DFT results

the reaction CH4* → CH3* + H* on Si-terminated MnP-type RhSi(011) (axes b < a < c) precovered with 8.8 CH3 per nm² (1.58 nm² cell) was studied in harmonic transition-state theory on optB88-vdW//rev-vdW-DF2 (remark: the same calculation in rev-vdW-DF2 missed its lab check on clean surfaces' barriers; the layer rearranges into a lower form than its reference; the layer has a lower arrangement that the search missed; the barrier may be too high, as the path starts above the reactants' lowest state; counts from the reactant's rearranged layer; the top may be too high, as its layer is in a higher form than the reactant's; the search may have missed a lower arrangement of the layer; the barrier may be too low, as DFT didn't follow the whole path), where its log10(k1/s⁻¹), forward step, T = 200 °C equals -11.4, its log10(k1/s⁻¹), forward step, T = 300 °C equals -7.8 and its log10(k1/s⁻¹), forward step, T = 400 °C equals -5.3.
Within DFT-HSE06, the complex formed by H in an interstitial position and substitutional W on the Hf site in ordered Hf0.5Zr0.5O2 in Pc (net spin 2 μB at charge +1 and 1 μB at charge 0, in a metastable form at charge +1) is found to have a mass-weighted structural difference ΔQ = (Σ mi ΔR_i²)^½ between charge states +1 and 0 of 4.00 amu^½ Å and a maximum displacement of any atom between the q = +1 and q = 0 geometries of 1.07 Å.